| crystal | space group | case | functional | remark | result |
|---|---|---|---|---|---|
| Mo3C2 | R-3c | - | DFT-r2SCAN | - | net magnetization 0.0 μB/atom |
| AgBi5Nb4O18 | No. 8 | - | DD-r2SCANH with spin-orbit coupling | - | theoretical VBM–CBM gap 3.7 eV |
| Ca4ZrN4 | No. 2 | phosphorus dopant on a zirconium site | a hydrogen-like model (on r2SCAN's band mass) | a hydrogen-like estimate | distance of the deepest charge transition level from the closer band edge, calculated with HSE06 0.03 eV; HSE06 depth of the P donor level below the CBM 0.03 eV |
| ScTa4C4 | I4/m | - | DFT-r2SCAN | - | rigidity modulus 171 GPa; Young's modulus E 416 GPa |
| Ti3Nb2Ga3 | No. 193 | (10-12) slab | DFT-r2SCAN | - | surface formation energy 2.0 J m⁻² |
| CaTi2O5 | No. 59 | - | r2SCANh | - | theoretical direct band gap 4.52 eV; mass density 3.51 g/cc; energy relative to competing phases 24 meV atom⁻¹ |
| defect chalcopyrite ZnGa2Te4 | - | (101) slab | DFT-r2SCAN | - | surface formation energy 0.4 J m⁻² |
| Ta3AlC2 MAX phase | - | (0001) slab, slab: large | DFT-r2SCAN | - | CO adsorption energy (r2SCAN) -2.891 eV |